Task: estimate the r²SCAN result for Au3CuPa2 (space group Pmm2, #25).
Answer: average volume per atom 20.5 Å^3/atom

Task: estimate the r²SCAN result for delta-Al3Pd2.
Answer: net spin moment 0.00 Bohr magnetons per atom

Q: What does r²SCAN give for Zr3Si2 (space group P4/mbm, #127)?
A: The modulus of elasticity in shear is 95 GPa and the Young's modulus E is 232 GPa.

Q: What does r2SCAN+rVV10 give for Sc2GeS4 (space group P21/m, #11)?
A: The compression modulus is 39 GPa.

Q: What does HSE06 give for BaCu2GeSe2S2 (space group P3121)?
A: The average volume per atom is 23.6 Å^3/atom.

Q: What does r2SCAN+rVV10 give for the (21-31) surface of K2Ca3Pt9P7 (space group P-6)?
A: The surface energy is 0.86 J m-2.

Task: estimate the r²SCAN result for the (210) facet of PtScP (space group Pnma, #62).
Answer: E_vac − EF 3.96 eV

Task: estimate the r2SCAN+rVV10 result for Bi3CaBa6KTe3 (space group R3, #146).
Answer: modulus of elasticity in shear 14 GPa and Young's modulus E 34 GPa

Task: estimate the r²SCAN result for T2-Al2MgC2.
Answer: enthalpy of formation -0.20 eV/atom

Task: estimate the r²SCAN result for Ti5PdTe10 (space group Cm, #8).
Answer: density 6.15 g/cm3, formation energy ΔEcp relative to the most competing phases 35 meV atom⁻¹, cohesive energy 3.90 eV/atom and Fermi-level density of states 0.35 per eV per atom

Q: What does r²SCAN give for the (10-13) surface of Sc3MgCu8 (space group P3m1)?
A: The surface energy is 1.56 J m-2.

Q: What does r²SCAN give for strontium gallogermanate (space group P321, #150)?
A: The average volume per atom is 13.0 Å^3/atom.

Q: What does HSE06 give for ZnLaSbO (space group R-3m, #166)?
A: The average volume per atom is 22.2 Å^3/atom.

Q: What does r²SCAN give for LaRh (space group P63/mmc)?
A: The ρ(300 K) for 8 nm × 8 nm wire from r2SCAN is 56.2 μΩ-cm.

Task: estimate the r²SCAN result for Pd7AgO12 (space group P2/m, #10) (remark: the magnetic order is undecided).
Answer: largest local moment 0.22 Bohr magnetons, volume magnetization μ0M 0.01 T, absolute DOS spin polarization at EF 8 % and energy of the lowest non-ferromagnetic order relative to the ferromagnetic state 0.0 meV per magnetic atom

Q: What does r²SCAN give for the (100) facet of PaThN2 (space group P4/mmm, #123)?
A: The E_vac − EF is 3.07 eV.

Q: What does r2SCAN+rVV10 give for TlPO4 (space group I41/amd)?
A: The density is 6.98 g/cm3, the formation energy ΔEcp relative to the most competing phases is 39 meV atom⁻¹ and the cohesive energy is 4.63 eV/atom.

Task: estimate the r²SCAN result for TiZr2HfSi6Se2 (space group Pmma, #51).
Answer: average volume per atom 17.0 Å^3/atom

Q: What does r²SCAN give for the (112) facet of GaCu3 (space group I4/mmm, #139) (slab: large)?
A: The r²SCAN adsorption energy of H is -0.43 eV, the r²SCAN adsorption energy of S is -1.19 eV and the r²SCAN adsorption energy difference ΔE_H* − ΔE_S* is 0.76 eV.

Task: estimate the r²SCAN result for the (302) facet of BiB2AsO6 (space group P213, #198).
Answer: surface energy 0.47 J m-2

Q: What does GGA-PBEsol give for Ca2MgMoO6 (space group P21/c)?
A: The calculated band gap is 2.64 eV.

Q: What does r²SCAN give for the (10-11) facet of V6Mg17O32 (space group R-3m, #166) (remark: may be polar)?
A: The surface energy is 1.38 J m-2.

Task: estimate the band alignment in G0W0 (on r2SCAN's bands) result for the (110) facet of MgPb2CaTe2O12 (space group I41md, #109).
Answer: ionization energy (G0W0) 9.10 eV and depth of the G0W0 conduction band minimum below the vacuum level at the most stable surface 6.95 eV

Q: What does derived from HSE06+D3, and from the study of doping limits (r2SCAN+rVV10, against HSE06's band edges) give for Li2GeI2Br2 (space group R-3m)?
A: The energy difference between the n-type and p-type doping limits is 1.00 eV.